{"compound": "CrWCl5F", "space_group": "P1", "method": "HSE06 hybrid DFT", "remark": "not the ground state; doubtful: it includes the strain energy of another functional's geometry", "formation energy from the elements [eV/atom]": -1.20}
{"compound": "N3 Ti1 Zr2", "space_group": "Immm, #71", "method": "MACE-MPA-0 (machine-learned potential)", "minimum optical phonon frequency ω_min at the Γ point (imaginary modes negative) [cm⁻¹]": 103.5}
{"compound": "γ-TiCu", "system": "ε_biax = +2.4% in the (100) plane, all other strains zero", "method": "PET-OMAD-S (machine-learned potential)", "E_strained − E_unstrained [meV per atom]": 13.54, "mean in-plane normal stress in the tension-positive convention [GPa]": 6.178}
{"compound": "In1 N4 Sc3", "space_group": "I4/mmm, #139", "system": "uniaxially strained by +2% along [001], zero transverse strain", "method": "HSE06 hybrid DFT", "theoretical minimum direct band gap [eV]": 1.829}
{"compound": "Ba1 La1 O5 Zr2", "space_group": "P4/mmm, #123", "system": "at the lattice parameters of BaLaTi₂O₅", "method": "HSE06 hybrid DFT", "theoretical band-gap energy [eV]": 0.00}
{"compound": "antimonselite (Sb₂Se₃)", "system": "uniaxial strain ε = +1% along [001]", "method": "rVV10", "E_strained − E_unstrained [meV per atom]": 0.298, "σ (uniaxial, tension positive) [GPa]": 0.334}
{"compound": "Al1 O4 W1", "space_group": "Cmmm, #65", "system": "ε_biax = +2% in the (001) plane, all other strains zero", "method": "r2SCAN meta-GGA", "minimum optical phonon frequency ω_min at the Γ point (imaginary modes negative) [cm⁻¹]": 176.5}
{"compound": "Br1 S2 Sb2 Sc1 Se2", "space_group": "C2/m, #12", "system": "uniaxial strain ε = +2% along [010]", "method": "DFT-LDA", "E_strained − E_unstrained [meV per atom]": 2.276, "σ (uniaxial, tension positive) [GPa]": 1.572}